Calculated properties

| Crystal | Symmetry | System | Method | Remark | Result |
|---|---|---|---|---|---|
| V_O–H complex near the a-ZrO<sub>2</sub>/a-Al<sub>2</sub>O<sub>3</sub> interface | - | 0.1 Å into the a-Al<sub>2</sub>O<sub>3</sub> from interface 1 | TASK | one site in one model; the same calculation in HSE06 missed its lab check | +1/0 trap level above the valence band edge of amorphous ZrO<sub>2</sub> 4.19 eV |
| NH<sub>2</sub>-terminated α-cristobalite SiO<sub>2</sub>(101) (4.9 NH<sub>2</sub>/nm²) | - | surface N atom (bonded to 2 H and Si, and to Al of the adsorbate; donating an H bond to N; 0.3 Å below the adsorbate-free surface's top heavy atom) beside the adsorbed product of the step N-H* + AlMe2(OiPr) → N-AlMe(OiPr)* + CH4, coverage 0.61 × 10¹⁴ cm⁻² | r²SCAN ΔSCF on r²SCAN+rVV10 geometries | its lab check passed, but had no case like this; one of several forms of this termination; the surface is metastable, as it has a lower form; the product may have lower forms | E<sub>B</sub>(N 1s) (adsorbate-free surface E<sub>vac</sub> = 0, calibrated to one experimental line) 404.41 eV |
| Ge | - | Bi–vacancy pair, at the measured lattice, charge -2, spin 1/2, about Cs symmetry, nucleus: Ge with 3 Ge at 2.47 to 2.52 Å, with the most spin, mean of 2 alike | r²SCAN on HSE06 geometries | probably depends on the cell's size; sensitive to the k-mesh | Voronoi spin population of the atom 0.145 electrons |
| gas-phase reaction of Ru(dmbd)(CO)<sub>2</sub> with HF yielding RuH(dmbd)F(CO)<sub>2</sub> via oxidative addition | - | dmbd: 2,3-dimethylbutadiene | transition-state theory with Eckart tunneling on PBE0-D3(BJ)//ωB97X-D3(BJ) | the same calculation in ωB97M-V missed its lab check on rates; part of the path wasn't followed, so the barrier may be higher; may be far slower at low pressure | log10 k<sub>HPL</sub> at 100 °C (k in cm³/molecule/s) -24.8; log10 k<sub>HPL</sub> at 200 °C (k in cm³/molecule/s) -22.4; log10 k<sub>HPL</sub> at 300 °C (k in cm³/molecule/s) -20.8; log10 k<sub>HPL</sub> at 400 °C (k in cm³/molecule/s) -19.6 |
| polar orthorhombic (Pca21) Hf0.5Zr0.5O2 with Sn on 6.25% of the cation sites | - | (001) film at 0% biaxial strain, one quasi-random Hf15Zr15Sn2O64 cell, uniform polarization reversal through the tetragonal structure | HSE06 on r²SCAN+rVV10 geometries | not checked against measurements | polarization reversal barrier 55.7 meV per formula unit |
| hexagonal Re | #194 | - | PBEsol + non-self-consistent spin-orbit coupling on rescaled r²SCAN geometries | not checked against measurements | bulk ballistic G/A along [2-1-10] (T = 300 K) 0.973 ×10¹⁵ S/m² |
| amorphous In-Zn oxide (In:Zn = 5:1) | - | In atom (bonded to 6 O; 2.57 Å from the defect) at interstitial H (charge -1; as a hydroxyl; nearest metals Zn at 2.2 Å, In at 2.3 Å, In at 2.6 Å, In at 2.8 Å and In at 3.4 Å) | DFT (r2SCAN) | such values missed their lab check, which had only other elements; a learned potential made the glass; it may ionize in a larger cell; metals trap two of the electrons, and in HSE06 such forms are almost never as stable as charge +1 | C_Q (e²qQ/h) of ¹¹⁵In 235 MHz; asymmetry η<sub>Q</sub> of the quadrupole coupling tensor 0.41 |
| hydrolytic cleavage of the Si-O bond in aqueous Si(CH<sub>3</sub>)<sub>2</sub>(OH)-OH (a cluster representing a low-k OSG dielectric) | - | associative pathway in pure water, 3 extra explicit H2O | LC-ωPBE-D3(BJ)/SMD//B3LYP-D4 | this method missed its lab check; in ωB97M-V/SMD it lies below a neighboring minimum, so is no barrier from that side | relative free energy of the second transition structure (H transfer) at 25 °C, with the sum of the isolated reactants set to zero 121.8 kJ mol⁻¹; G(TS3, H transfer) − G(isolated reactants) at 25 °C 125.5 kJ mol⁻¹ |
| non-crystalline In–Ga–Zn oxide with [In]:[Ga]:[Zn] = 5:1:6 | - | Zn atom (bonded to 4 O; 3.27 Å from the defect) at interstitial H (charge -1; as a hydroxyl; nearest metals In at 2.7 Å, Zn at 2.7 Å, Ga at 2.8 Å, Zn at 2.8 Å and Zn at 3.3 Å) | LAK on r²SCAN geometries | such values missed their lab check; a learned potential made the glass; it may ionize in a larger cell; metals trap two of the electrons, and in HSE06 such forms are almost never as stable as charge +1 | ⁶⁷Zn C_Q 23.5 MHz |
| non-crystalline In–Ga–Zn oxide with [In]:[Ga]:[Zn] = 3:2:1 | - | In atom (bonded to 6 O; 2.79 Å from the defect) at interstitial H (charge +1; as a hydroxyl; nearest metals In at 2.3 Å, In at 2.5 Å, In at 2.6 Å, Zn at 2.7 Å and In at 2.8 Å) | HSE06 on r²SCAN geometries | such values missed their lab check, which had only other elements; a learned potential made the glass | C_Q (e²qQ/h) of ¹¹⁵In 241 MHz |
| a C dangling bond (backed by three C) near the interface of SiO2 on diamond(111) | - | 0.9 Å into the diamond from interface 2 | TASK | one site in one model; the same calculation in HSE06 failed its lab check on Si and SiC | effective Hubbard correlation energy U of the defect at charge 0 2.95 eV |
| amorphous In-Zn oxide (In:Zn = 1:5) | - | O atom (of a hydroxyl; neighbours Zn at 1.99 Å (which has 4 O), Zn at 2.04 Å (4 O), Zn at 2.10 Å (5 O); H at 0.966 Å; 0.97 Å from the defect) at interstitial H (charge +1; as a hydroxyl; nearest metals Zn at 2.3 Å, Zn at 2.4 Å, Zn at 2.4 Å, Zn at 2.5 Å and Zn at 2.9 Å) | r²SCAN with a full core hole | such values missed their lab check; a learned potential made the glass; includes a lasting rearrangement of the glass | O K-edge absorption onset shift relative to the same atom without the defect 1.54 eV; change in oxygen K-edge X-ray absorption centroid energy from that of the same atom without the defect 1.04 eV |